Simulation summary

Crystal  Symmetry  System  Method  Remark  Surface energy [J m-2]
cotunnite-type manganese(II) fluoride  -  (001) surface plane, 3.4 Å slab  r²SCAN+rVV10  not the ground state  0.31
cobalt phosphosulfide (CoPS)  P21/c, #14  (001) surface plane, 13.3 Å slab  HSE  doubtful: it includes the strain energy of another functional's geometry  1.14
MoW  Cmme, #67  (010) surface plane, 4.5 Å slab  MACE-MPA-0 (machine-learned potential)  -  2.82
Ti4NiAl7  Immm  (001) surface, 18.0 Å film  r²SCAN  -  1.81
Al3Cu2Ta3  P3m1, #156  (11-20) surface plane, 6.5 Å slab  r²SCAN  -  1.80
Ru2Cr  P63/mmc, #194  (10-10) surface plane, 14.2 Å slab  PET-OMat-S (machine-learned potential)  -  2.61
Sn4Cu  P4/nbm, #125  (101) surface plane, 4.3 Å slab  HSEsol  doubtful: it includes the strain energy of another functional's geometry  0.51
barium calcium tungstate (Ba2CaWO6)  C2/m, #12  (010) surface plane, 5.9 Å slab  PET-OMat-S (machine-learned potential)  -  0.91
Zn6Au2Pd  C2/m, #12  (100) surface plane, 16.7 Å slab  GGA-PBEsol  -  1.34
Hg4MgSTe4  I-4m2, #119  (100) surface plane, 4.5 Å slab  r²SCAN  -  0.16
NpSi  Cmcm  (001) surface, 17.0 Å film  r²SCAN+SOC  doubtful: it includes the strain energy of another functional's geometry  1.50
SnTe3  P4/nmm  (110) surface, 9.3 Å film  MS-PBEl  doubtful: it includes the strain energy of another functional's geometry  0.15
Sn6Ru4Ce  I-42m, #121  (001) surface plane, 14.6 Å slab  LDA  doubtful: it includes the strain energy of another functional's geometry  1.65
In2Zr4N  I41/amd, #141  (101) surface plane, 8.7 Å slab  GGA-PBEsol  -  1.83
In2Mg2Sr2Ba  R-3m, #166  (11-20) surface plane, 7.8 Å slab  HSE  doubtful: it includes the strain energy of another functional's geometry  0.63
WTi2Ge2  P4/mbm, #127  (101) surface plane, 12.3 Å slab  r²SCAN  -  2.21
AlB2As3  I-4m2  (100) surface, 8.9 Å film  LDA  doubtful: it includes the strain energy of another functional's geometry  1.15
Ga2Au2Ba  I4/mmm, #139  (100) surface plane, 4.5 Å slab  WC  doubtful: it includes the strain energy of another functional's geometry  0.98
NiPtSr2O6  R-3, #148  (11-20) surface plane, 11.1 Å slab  HSEsol  doubtful: it includes the strain energy of another functional's geometry  1.20
IrV5  Cmmm, #65  (010) surface plane, 6.2 Å slab  GGA-PBEsol  -  3.44
Fr5Br2I3  C2/m  (110) surface, 5.1 Å film  GGA-PBEsol  -  0.16
FeIr5  Cm  (010) surface, 5.4 Å film  HSE  doubtful: it includes the strain energy of another functional's geometry  3.09
MgPtIn  I4mm  (100) surface, 15.6 Å film  r²SCAN+SOC  -  1.20
YLaS2  R-3m, #166  (11-20) surface plane, 7.9 Å slab  HSE  doubtful: it includes the strain energy of another functional's geometry  1.08
NiAs-type niobium monosulfide  P63/mmc, #194  (11-20) surface plane, 6.5 Å slab  GGA-PBEsol  -  1.29
NiSiSe  Pca21, #29  (010) surface plane, 11.4 Å slab  GGA-PBEsol  -  0.73
La2AlSi  Amm2  (010) surface, 11.2 Å film  PBEsol+SOC  -  1.20
HfPd4Zn5  P4/mmm  (110) surface, 6.5 Å film  GGA-PBEsol  -  1.48
PbMgSe2  C2/m, #12  (100) surface plane, 4.0 Å slab  r²SCAN  -  0.33
RhScSi3  Cmmm, #65  (100) surface plane, 7.8 Å slab  HSE  doubtful: it includes the strain energy of another functional's geometry  1.59
Zr2TaSi2  P4/mbm  (100) surface, 6.8 Å film  HSE  doubtful: it includes the strain energy of another functional's geometry  2.81
Au2Ca4Sr  P21/m, #11  (100) surface plane, 7.6 Å slab  HSE12s+SOC  doubtful: it includes the strain energy of another functional's geometry  0.56